DFT results

Formula	Space group	System	Functional	Remark	Result
bare TiN(100)	-	tricarbonyl(2,3-dimethylbutadiene)ruthenium adsorbed on a full inhibitor layer of butanal (bound by butanal → C4H7O* + ½ H2; 5.6 per nm²), less one molecule per cell,, 1.78 nm² cell	r2SCAN+rVV10	its electronic state is in doubt	nearest molecule-to-inhibitor H-H distance 2.15 Å; vertical distance of the precursor's Ru above the undisturbed layer's highest heavy atom 1.5 Å; sum of the Bader net atomic charges over the adsorbed molecule -0.01 e
substitutional N at one Se site next to a vacant Se site in the same Se plane of freestanding single-layer 2H-WSe₂	-	-	r2SCAN+rVV10	a lower bound, as the guest's own compounds aren't counted; not checked against measurements	formation energy in charge state 0, W-rich conditions, with N in equilibrium with N₂ gas 2.38 eV; formation energy in charge state 0, Se-rich conditions, with N in equilibrium with N₂ gas 4.00 eV
the gas-phase ligand exchange SiH3N(CH3)2 + BCl3 → SiH2ClN(CH3)2 + BHCl2	-	-	transition-state theory with Eckart tunneling on PW6B95-D3(BJ)//ωB97X-D3(BJ)	not checked against measurements	log10 of the high-pressure-limit rate constant (cm³ molecule⁻¹ s⁻¹) at 100 °C -20.6; log10 of the high-pressure-limit rate constant (cm³ molecule⁻¹ s⁻¹) at 200 °C -19.5; log10 of the high-pressure-limit rate constant (cm³ molecule⁻¹ s⁻¹) at 300 °C -18.7; log10 of the high-pressure-limit rate constant (cm³ molecule⁻¹ s⁻¹) at 400 °C -18.2
Cu(111) slab with an AlCl adsorbate layer	-	in-plane cell area 0.9 nm²	RPBE//rev-vdW-DF2	not checked against measurements	average E_ads at 1.1 adsorbates/nm², negative for exothermic adsorption -1.77 eV; average E_ads at 6.7 adsorbates/nm², negative for exothermic adsorption -1.73 eV; average E_ads at 10.0 adsorbates/nm², negative for exothermic adsorption -1.50 eV
vacancy-compensated Sr-doped Hf₀.₅Zr₀.₅O₂ (monoclinic, P21/c) with 3.12% Sr on cation sites and 1.56% vacancies on O sites	-	coherent with the (001) plane of the polar phase at +2% biaxial strain, in its own most stable orientation, one SQS supercell (Zr₁₆Hf₁₅SrO₆₃)	r2SCAN	not checked against measurements	shortest edge length of the pseudo-cubic unit cell 5.158 Å; pseudocubic lattice parameter bpc, with apc ≤ bpc ≤ cpc 5.163 Å; pseudocubic long-axis length 5.383 Å
Ga-Zn-O in the amorphous phase (Ga:Zn at. ratio 1:2)	-	interstitial H (charge 0; as H on metal; nearest metals Zn at 1.7 Å, Zn at 1.9 Å, Ga at 2.9 Å, Zn at 3.6 Å and Ga at 3.7 Å)	r2SCAN	not checked against measurements; a learned potential made the glass; the structure isn't a minimum in HSE06; this form is never the stable one in HSE06	In, Ga and H hyperfine-induced ESR width (SD of the full spectrum about its centre) 11.6 mT; residual In, Ga and H hyperfine-induced ESR width without the dominant nucleus (SD of the full spectrum about its centre) 0.8 mT; spin participation number divided by the number of atoms in the cell (N ≈ 160) 0.059
PtAl₂	Fm3̄m, no. 225	Cl interstitial, other low-energy Cl position, neighbors Al ×2 and Pt ×2, 1.57 Å to the nearest regular Al lattice site, off-site host Al	r2SCAN	-	energy quantum of the softest of the three localised chlorine vibrations with the host held fixed 14 meV; energy quantum of the second-highest of the three localised chlorine vibrations with the host held fixed 33 meV; energy of the highest of the three local vibrational modes of Cl in a frozen host lattice 39 meV
O interstitial near the amorphous Al₂O₃/amorphous InGaZn₄O₇ interface	-	in a-InGaZn₄O₇, 0.6 Å from interface 2, bonded to 1 In, 1 O and 1 Zn for q = 0, to 1 Al, 2 In and 1 Zn for q = -2	TASK	one site in one model; not converged with the cell's size; the same calculation in HSE06 missed its lab check	effective correlation energy U_eff at charge state -1 -0.23 eV
Pt	Fm3̄m, no. 225	isolated [110] nanowire with a diameter of 1.26 nm, made, 23 atoms per unit cell	PBEsol	-	Fermi-level DOS per atom 1.59 states/(eV atom)
bare MgO(100)	-	reaction MgCl2(PMe3)* + PMe3(g) → MgCl2(PMe3)2* at a top Mg atom (originally bonded to 5 O), 1.41 nm² cell	rev-vdW-DF2//r2SCAN+rVV10	not checked against measurements; a state may be metastable	ΔE of ligand uptake -0.47 eV
a free-standing (101) film of 6 cation layers cut from tetragonal (P42/nmc) HfO2	-	indexed on a 3.6 × 3.6 × 5.2 Å cell, bare, doped with 1 Zr for Hf per 45 Å² cell, dopants in the outermost cation layer	one-shot HSE06 on r2SCAN+rVV10 orbitals and geometries	not checked against measurements; the doped film is only metastable	solution energy (taking up monoclinic ZrO2 and giving off monoclinic HfO2) -0.148 eV per Zr
Ga-Zn-O in the amorphous phase (Ga:Zn at. ratio 1:1)	-	O atom (bonded to 2 Ga and 1 Zn at 1.85 to 2.03 Å), defect-free quenched configuration #1	HSE06 on r2SCAN geometries	such values missed their lab check; a learned potential made the glass	C_Q(¹⁷O) 6.81 MHz
HfO₂ on SiO₂ (both amorphous)	-	Si atom (bonded to 4 O at 1.57 to 1.65 Å; 3.3 Å from the defect's centre; 0.8 Å into the amorphous SiO2 from the interface) at interstitial H (charge -1; 0.5 Å into the amorphous SiO2 from the interface) in a stack	r2SCAN ΔSCF on HSE06 geometries	atoms' shifts narrowly missed their lab check; one small model of the interface; includes a wider rearrangement of the stack; the frozen core made Si's shifts 12% too large in test molecules	Si 2p BE shift (reference: mean peak position inside the amorphous SiO₂, defect absent) -0.83 eV
gas-phase dissociation MoCl2(OMe)⁺ → MoCl2⁺ + OCH3	-	-	ωB97M-V//ωB97X-D3(BJ)	not checked against measurements	dissociation energy at 0 K 4.41 eV
bare TiC(100) versus amorphous SiO₂ with 4.1 OH per nm²	-	initial uptake of MoCl5 with no inhibitor, 10 Pa precursor partial pressure	transition-state theory on optB88-vdW//r2SCAN+rVV10 (no better than guessing on published processes)	r2SCAN+rVV10 missed its lab check on sticking probabilities; first steps on ideal surfaces, not a film's selectivity; one patch of a glass that a learned potential made; the slab has a lower form; this approach missed its lab check on selectivity; uptake on SiO2 may be too low; uptake on TiC(100) may be too high	log10(rate on TiC(100) / rate on SiO₂) at 250 °C 0.0; log10(rate on TiC(100) / rate on SiO₂) at 400 °C 0.4; log10(rate on TiC(100) / rate on SiO₂) at 550 °C 1
Gd-doped antipolar orthorhombic Pbca ZrO₂ with 12.5% Gd on the cation sites and 3.12% charge-compensating O vacancies on the O sites	-	zero pressure, one Zr₂₈Gd₄O₆₂ SQS	r2SCAN+rVV10	-	V per cation 34.66 Å^3
SiGe (F-43m) with 6.25% of the Si atoms replaced by Ga (1.5×10²¹ cm⁻³)	-	ordered alloy, neutral dopants in a periodic supercell, undoped r2SCAN lattice parameters, without SOC	r2SCAN	the same calculation in HSE06 missed its lab check	calculated ΔEg on doping (host-like band edges) -0.080 eV
gas-phase H₂ activation by RhH(CO)₃ through oxidative addition to yield RhH₃(CO)₃	-	-	ωB97M-V//ωB97X-D3(BJ)	this method missed its lab check on activation energies; a lower saddle may exist	H(TS) − ΣH(isolated starting reactants) at 298 K for step 2 of 2 on the singlet path 1.6 kJ mol⁻¹
α-quartz SiO2(10-10) with 7.6 vicinal silanols per nm²	-	recoil ejection of H from the surface, single trajectory, topmost H bonded to 1 surface O atom and given 7.694 eV of kinetic energy along the outward normal, 1.31 nm² supercell, T = 0 K	r2SCAN molecular dynamics	-	potential energy gain after 1.42 fs 0.73 eV; potential energy gain after 3 fs 2.83 eV; potential energy gain after 4.98 fs 4.71 eV; potential energy gain after 8.35 fs 5.43 eV; potential energy gain after 13.93 fs 5.72 eV
VAl3	I4/mmm	cleavage on the (001) plane, D022 structure, cut between atomic planes 2.06 Å apart, with Al outermost on one side and V and Al on the other	r2SCAN	r2SCAN probably overstates the clean faces' magnetism	normal traction Tn at rigid opening δ = 0.15 Å 14.1 GPa; normal traction Tn at rigid opening δ = 0.3 Å 23.0 GPa; normal traction Tn at rigid opening δ = 0.45 Å 27.0 GPa; normal traction Tn at rigid opening δ = 0.6 Å 28.6 GPa; normal traction Tn at rigid opening δ = 0.64 Å 28.6 GPa; normal traction Tn at rigid opening δ = 0.8 Å 27.6 GPa
interstitial Ru atom in hydrogenated amorphous silicon containing 10 at.% hydrogen	-	q = 0, ensemble mean over amorphous models, lowest-energy site in each	DD-PBE0 on r2SCAN geometries	not checked against measurements; a learned potential made the glass; the glass settled further in some cells	solution energy relative to a free ruthenium atom -7.06 eV
interstitial carbon just below the palladium (111) surface	-	1.7 C atoms/nm², lowest-energy site 2.15–4.3 Å below the surface	RPBE on rescaled rev-vdW-DF2 geometries	the same calculation in rev-vdW-DF2 missed its lab check on pure metals	C incorporation energy referenced to gaseous CH₄ minus 2 H₂ (negative means exothermic) 1.75 eV; relative energy (on-surface carbon taken as zero) -0.36 eV
a-In–Ga–Zn–O with cation ratio In:Ga:Zn = 1:3:6	-	O atom (bonded to 1 Ga and 3 Zn; 3.85 Å from the defect) at interstitial H (charge -1; as H on metal; nearest metals Zn at 1.6 Å, Zn at 1.7 Å, Ga at 2.3 Å, Zn at 2.8 Å and In at 3.1 Å)	r2SCAN	not checked against measurements; a learned potential made the glass; usually not the lowest form at this charge; without the cell's charged background, about 0.2 eV higher per unit of positive charge; with the core hole its sign may differ	O 1s BE shift (initial state only) vs. mean O BE of the defect-free film 0.09 eV; initial-state ΔBE(O 1s) vs. the same atom without the defect -0.16 eV
gas-phase ligand exchange Ru(C2H5)Cp(CO)2 + Si2H6 → RuHCp(CO)2 + CH3CH2SiH2SiH3	-	-	PBE0-D3(BJ)//ωB97X-D3(BJ)	not checked against measurements	molar reaction enthalpy ΔrH at T = 298 K -63.9 kJ mol⁻¹
AlHI₂(ads) → AlHI(ads) + I(ads) on CoAl(110) with mixed Al/Co termination	-	-	harmonic transition-state theory on RPBE//rev-vdW-DF2	the barrier may be too low, as DFT didn't follow the whole path	log10 kb (s⁻¹ per site, unit coverages) at 300 °C 4.0; log10 of the reactive sticking coefficient at 300 °C 0.0
elementary step CHC* + * → C2* + H* on Al₃Ti(110) with Al termination	-	-	RPBE//rev-vdW-DF2	-	Ea from the adsorbed reactant 1.10 eV
LaRu4P12	Im-3	r2SCAN structure	LAK	-	average Fermi velocity 2.55 ×10⁵ m/s
gas-phase ion-pair formation e⁻ + SiH2(OEt) → SiH(OEt)⁺ + H⁻ + e⁻	-	-	PBE0-D3(BJ)//ωB97X-D3(BJ)	not checked against measurements	thermochemical threshold at 0 K 9.95 eV
interstitial oxygen in amorphous InGaZnO₄	-	at a site where it rests at charge 0 as a peroxide ion, with O bonded to Ga at 1.85 Å, In at 2.28 Å, In at 2.29 Å, and O bonded to Zn at 1.96 Å, In at 2.22 Å	DD-PBE0	a learned potential made the glass; not checked against measurements, and a related check on crystals missed; a single hole may be bound too weakly; one site in one model	E_CBM - E(0/-1) 0.95 eV; E_CBM - E(-1/-2) 1.89 eV; E(0/-1) - E_VBM 2.47 eV; E(-1/-2) - E_VBM 1.53 eV
Al₈Mo₃	C2/m, no. 12	Al randomly substituted for Mo, 22% of Mo sites, equivalent to 6.1 per 100 total lattice sites	r2SCAN on PBEsol geometries	-	rough proportion of the projected density of states (PDOS) at the Fermi energy due to aluminum 23 %; rough proportion of the projected density of states (PDOS) at the Fermi energy due to molybdenum 77 %
isolated Be⁰–W⁰ atom pair	-	lowest-energy electronic solution found, classical scattering integral over the repulsive part of the pair potential, energy as ECM	scalar-relativistic MP2	not checked against measurements	MTCS at 100 eV 2.34 Å²; MTCS at 300 eV 1.32 Å²; MTCS at 1000 eV 0.619 Å²; MTCS at 3000 eV 0.273 Å²
CoSi₂	Fm3̄m, no. 225	diffusion of interstitial Mn	r2SCAN	not checked against measurements	Em (3D) 2.88 eV; transition-state solution energy of Mn, highest saddle, vs. elemental bulk Mn 2.22 eV